First-principles data

We ran ωB97X-D3(BJ) on gaseous Sn(OtBu)3 (name: tris(tert-butoxo)tin) and found that its zero-point energy is 10.307 eV.
When the reaction Zr* + 4 F* + 3 CH3OH(g) → Zr vacancy + ZrF(OCH3)3(g) + 3 HF(g) at a top Zr atom (originally bonded to 6 F) on ZrF4(100) in the β phase (periodic surface cell, 1.54 nm² in area) is calculated with HSE06-D3(BJ)//r2SCAN+rVV10 (remark: r2SCAN+rVV10 missed its lab check on which materials etch), the overall reaction energy per atom removed is 4.30 eV.
We ran HSEsol on an Au-for-Hf substitution (AuHf) in monoclinic HfO2 [P21/c] (ground-state structure at each charge state q) (remark: not checked against measurements) and found that its relaxation volume (charge +2, Fermi level at the valence band top) is -2.4 Å³ and its relaxation volume (charge +2, Fermi level at the conduction band bottom) is 1.2 Å³.
When an O atom (in C3H7O; bonded to C, and to Si of the surface) of reacted acetone (turned into C3H7O (with H from the slab, on Si)) on Si(100)-(2×1) slab with one OH at the same end of every dimer in a row and one H at the opposite end (0.85 nm⁻² coverage) is calculated with HSE06 ΔSCF on r2SCAN+rVV10 geometries (remark: not checked against measurements; other products may be lower), the core-level O 1s binding-energy shift (relative to O bonded to C in gaseous acetone) is -2.01 eV.
When an O atom (bonded to 1 In and 2 Ga; 3.52 Å from the defect) at interstitial H (charge +1; as a hydroxyl; nearest metals Zn at 2.4 Å, Zn at 2.4 Å, Ga at 2.7 Å, In at 2.9 Å and Zn at 3.4 Å) in low-density a-InGaZnO4 model with ρ = 4.75 g·cm⁻³ is calculated with r2SCAN (remark: not checked against measurements; a learned potential made the glass; without the cell's charged background, about 0.2 eV higher per unit of positive charge; with the core hole its sign may differ), the initial-state O 1s binding-energy shift (relative to its element's mean in the defect-free film) is 0.05 eV and the initial-state O 1s binding-energy shift (relative to the same atom without the defect) is 0.16 eV.
When the aqueous reaction H3PO4 + Si(OH)3(OSi(OH)2(NHSiH3)) → SiH3(NH2) + Si(OH)2(OSi(OH)3)(OP(O)(OH)2) (pure water as a continuum only, non-dissociated solutes at 1 mol/L) is calculated with ωB97M-V/C-PCM//B3LYP-D4 (remark: checked against only a few measurements), the Gibbs energy of reaction at 25 °C is -47.7 kJ/mol.
When the reaction Sn-O-H* + HfCl4 → Sn-O-HfCl3* + HCl (next cycle's ligand exchange; following O-H* + SnCl4 → O-SnCl3* + HCl and then O-SnCl3* + H2O → O-SnCl2(OH)* + HCl and then O-SnCl2(OH)* + H2O → O-SnCl(OH)2* + HCl and then O-SnCl(OH)2* + H2O → O-Sn(OH)3* + HCl; the grafted Sn is bonded to one O and one OH of the surface) on alpha-cristobalite SiO2 (101) surface, single silanol coverage 4.9 /nm² (slab model with a 1.63 nm² lateral cell) is calculated with transition-state theory on HSE06-D3(BJ)//r2SCAN+rVV10 (remark: r2SCAN+rVV10 missed its lab check on barriers; a lower path may exist; the products lie above the transition state), the log10 of the rate constant of crossing the barrier in s⁻¹ (from the adsorbed state, 100 °C) is 0.0, the log10 of the rate constant of crossing the barrier in s⁻¹ (from the adsorbed state, 200 °C) is 2.9, the log10 of the rate constant of crossing the barrier in s⁻¹ (from the adsorbed state, 300 °C) is 4.8 and the log10 of the rate constant of crossing the barrier in s⁻¹ (from the adsorbed state, 400 °C) is 6.1.
When Na in an interstitial position (Na_{i}) in WSi2 [I4/mmm] is calculated with PBEsol on r2SCAN geometries (remark: not checked against measurements; may not be converged with the cell's size; it pushes an atom of Si off its site), the solution energy (against bulk Na) is 8.24 eV.
We ran RPBE on rescaled r2SCAN geometries on C migration by the interstitial mechanism in Ni3Si [Pm-3m] (remark: not checked against measurements) and found that its migration barrier for diffusion in three dimensions (without zero-point energy) is 1.93 eV and its migration barrier for diffusion in three dimensions (with zero-point energy from r2SCAN) is 1.87 eV.
We ran LDA on Sc/Sb co-substituted anatase TiO2 with 1 Sc and 1 Sb on the Ti sublattice per 8 f.u. (lowest-energy config. found, zero-stress cell, s.g. Cm, ideal-anatase axes a ≤ b, monodomain, const. strain, 0 K) (remark: the same calculation in r2SCAN+rVV10 missed its lab check; functionals disagree over twofold along one direction; the cell is polar, so this may be a frozen ferroelectric's response) and found that its mean static permittivity is 47.4, its static permittivity along a is 72.3, its static permittivity along b is 49.4 and its static permittivity along c is 20.7.
When gaseous SiH3(NHtBu) (name: (tert-butylamino)silane) is calculated with ωB97M-V without VV10//ωB97X-D3(BJ) (remark: not checked against measurements), the mean static electronic polarizability is 12.9 Å³.
When a tetragonal P4mm PbTiO3(001) ferroelectric capacitor with Pt(001) electrodes under short-circuit boundary conditions (9 cation planes thick, ending in TiO2, fcc Pt strained to fit the film, abrupt single-domain model, planes counted from the interface that the polarization points away from) is calculated with r2SCAN+rVV10 (remark: not checked against measurements), the out-of-plane polar cation-anion offset in cation plane 1 is 0.22 Å, the out-of-plane polar cation-anion offset in cation plane 2 is 0.33 Å, the out-of-plane polar cation-anion offset in cation plane 3 is 0.27 Å, the out-of-plane polar cation-anion offset in cation plane 4 is 0.34 Å, the out-of-plane polar cation-anion offset in cation plane 5 is 0.27 Å and the out-of-plane polar cation-anion offset in cation plane 6 is 0.34 Å.
We ran PBEsol on F solute atom at the [001] symmetric tilt Σ5 (210) grain boundary in face-centred cubic Ir (one segregated atom for every 0.83 nm² of boundary) (remark: the same calculation in r2SCAN missed its lab check) and found that its segregation energy from a substitutional site in bulk Ir (negative if bound) (most stable site) is -1.43 eV.
When a free pair of neutral oxygen atoms (spin-polarized (unrestricted), lowest state found) is calculated with scalar-relativistic r2SCAN, the expectation value of S² (0.07 Å apart) is 2.01, the expectation value of S² (0.1 Å apart) is 2.02, the expectation value of S² (0.125 Å apart) is 2.02, the expectation value of S² (0.15 Å apart) is 2.03, the expectation value of S² (0.2 Å apart) is 2.07 and the expectation value of S² (0.25 Å apart) is 2.54.
We ran scalar-relativistic r2SCAN on the Ru + Ir system (two neutral atoms in free space) (spin-polarized (unrestricted), lowest state found) and found that its expectation value of S² (0.9 Å apart) is 3.80, its expectation value of S² (1 Å apart) is 3.80, its expectation value of S² (1.1 Å apart) is 0.75, its expectation value of S² (1.2 Å apart) is 0.75, its expectation value of S² (1.3 Å apart) is 0.75 and its expectation value of S² (1.4 Å apart) is 0.75.
We ran rev-vdW-DF2 on CF2 adsorbed on bare β-Mo2N(001) (coverage 0.69 per nm², intact) (remark: the surface is metastable, as it has a lower form; at best metastable, as a reacted form is lower in r2SCAN+rVV10; a bond of the surface opens) and found that its shortest bond from adsorbate C to surface Mo is 2.12 Å.
We ran optB88-vdW//r2SCAN+rVV10 on the reaction hexyne → C6H10* (in which its C bonds to the surface's O; hexyne = 3-hexyne) on amorphous MoO3 with 4.1 OH/nm² (model of the native oxide on Mo) (1.46 nm² of surface per supercell) (remark: r2SCAN+rVV10 missed its lab check on barriers; one patch of a glass that a learned potential made; the path was followed in a higher electronic state) and found that its activation barrier (from the adsorbed state) is 0.99 eV and its transition-state energy (relative to the separated reactants) is 0.28 eV.
We ran r2SCAN on Hf2Pd2In [P4/mbm] (r2SCAN lattice parameters and atomic positions) and found that its ballistic conductance per area (across the (001) plane) is 0.705 ×10¹⁵ S/m², its ballistic conductance per area (across the (100) plane) is 0.289 ×10¹⁵ S/m², its ballistic conductance per area (across the (110) plane) is 0.265 ×10¹⁵ S/m², its ballistic conductance per area (across the (101) plane) is 0.655 ×10¹⁵ S/m² and its ballistic conductance per area (across the (111) plane) is 0.618 ×10¹⁵ S/m².
When the recoil ejection of Al from the surface of pristine (110) facet of NiAl (kick along the outward normal to the Al atom, which has 6 Al-Ni and 4 Al-Al bonds to the surface and is outermost, 0.92 nm² cell at 0 K, one trajectory after a recoil of 6.623 eV) is calculated with r2SCAN molecular dynamics, the rise of the Al (at 7.91 fs) is 0.54 Å, the rise of the Al (at 16.28 fs) is 1.07 Å, the rise of the Al (at 23.92 fs) is 1.52 Å, the rise of the Al (at 34.25 fs) is 2.05 Å, the rise of the Al (at 46.12 fs) is 2.59 Å and the rise of the Al (at 57.36 fs) is 3.03 Å.
When the reaction Ru(EtCp)2 → Ru(EtCp)* + EtCp* (Ru(EtCp)2 = bis(ethylcyclopentadienyl)ruthenium) at a full inhibitor layer of butylphosphonic acid (bound by BuPO3H2 → PC4H10O3* + ½ H2; 5.4 per nm²), less one molecule per cell, on clean (110) surface of tungsten (1.48 nm² of surface per supercell) is calculated with optB88-vdW//r2SCAN+rVV10 (remark: not checked against measurements; from a constrained structure, not a true saddle; the inhibitors move aside, over an unknown barrier; the reference layer relaxed to a lower form), the transition-state energy (relative to the separated reactants) is 9.09 eV, the activation barrier (from the adsorbed state) is 9.85 eV and the shift of the transition-state energy by the inhibitor (inhibited less uninhibited surface, each at its best site) is 11.86 eV.
When an O vacancy near the interface of amorphous HfO2 on amorphous Al2O3 (0.9 Å into the amorphous HfO2 from interface 1, total charge +1, reaction: H in the O vacancy → the vacancy + H on a nearby anion) is calculated with HSE06 (remark: one path at one site in one model; an end point may not be fully relaxed; not checked against measurements), the forward barrier is 2.53 eV, the reverse barrier is 0.50 eV and the reaction energy (final less initial state) is 2.03 eV.
We ran HSE06-D3//r2SCAN+rVV10 on GaEt3 adsorbed on amorphous Si3N4 with 4.3 NH2 and 4.3 NH per nm² (coverage 0.86 per nm², intact) (remark: not checked against measurements; one small patch, and a learned potential made the glass; the surface is metastable, as it has a lower form) and found that its adsorption energy (negative if bound) is -1.50 eV.
When the gas-phase reaction [BeBr2]2 → 2 BeBr2 is calculated with a collision-limit estimate on r2SCAN-D4//PBE0-D3(BJ) (remark: not checked against measurements), the log10 of an upper bound on the high-pressure rate constant in s⁻¹ (200 °C) is 6.2, the log10 of an upper bound on the high-pressure rate constant in s⁻¹ (300 °C) is 8.1 and the log10 of an upper bound on the high-pressure rate constant in s⁻¹ (400 °C) is 9.5.
We ran B2GP-PLYP-D3(BJ)//ωB97X-D3(BJ) on the gas-phase dissociative ionization e⁻ + 1,3-C4F6 → CF2CFCFCF + F⁺ + 2 e⁻ (parent molecule: hexafluoro-1,3-butadiene) (remark: this method's mean absolute error is over its lab check's limit) and found that its thermochemical threshold energy at 0 K is 22.80 eV.